Simulation summary

| crystal | space group | system | functional | remark | result |
|---|---|---|---|---|---|
| AuInTe2 | P3m1 | - | MACE-MPA-0 (machine-learned potential) | - | volume per atom 36.0 Å³/atom |
| Ge2SiN4 | R3m | aluminum on the silicon site (6-fold site), 1 in every 4 substituted | DFT (PBEsol) | doubtful: the moment doesn't fit the electron count, so bands are partly filled on this k-mesh | net spin magnetisation per cell 0.866 μ_B; largest local spin magnetic moment μ_spin 0.063 μ_B |
| HfZrCN | R3m | neutral antisite zirconium on the hafnium sublattice, simulation box of 28 atoms | DFT (PBEsol) | - | density of states within about 0.4 eV of the Fermi energy 0.237 states/eV per atom |
| Zn2Sn3O8 | P63mc | neutral Sn vacancy, 26-atom cell, from the pure elements | MACE-MPA-0+D3(BJ) (machine-learned potential) | - | formation energy E_f 9.96 eV |
| Sn3SSe5 | - | sheet | HSE06 hybrid DFT | - | calculated width of the largest electronic gap close to EF 1.632 eV; calculated occupied-unoccupied gap 1.632 eV |
| VWS2Se2 | P3m1 | - | DFT (PBEsol) | - | density of states within about 0.4 eV of the Fermi energy 0.305 states/eV per atom; spin polarization near EF -17.63 %; largest local spin magnetic moment μ_spin 0.854 μ_B |
| SnGe4Si | P3m1 | indium on the germanium site (site 7 of 8), 1 in every 24 substituted | DFT (PBE) | doubtful | ΔE_sub 0.36 eV |
| BiSb3S4Br4 | Pm | - | PBE+D3(BJ) | - | me* 0.39 m_0 |
| Mn3Ge | P6_3/mmc | neutral manganese vacancy, simulation box of 24 atoms | DFT (PBEsol) | - | density of states within about 0.4 eV of the Fermi energy 1.246 states/eV per atom; spin polarization near EF 32.82 %; net spin magnetisation per cell 25.46 μ_B; largest local spin magnetic moment μ_spin 1.824 μ_B |
| Cu3AlSc4 | Im-3m | - | DFT (PBE) | - | enthalpy of formation -0.31 eV per atom |
| lead chloride (PbCl2) | - | tellurium on the chlorine site in a sheet, x_Te = 7.14% | DFT (PBEsol) | - | net spin magnetisation per cell 1 μ_B; largest local spin magnetic moment μ_spin 0.272 μ_B |
| CaAsTe3 | R-3 | sheet, 1 layer | HSE06@PBE | - | ionization potential (IP) 5.89 eV |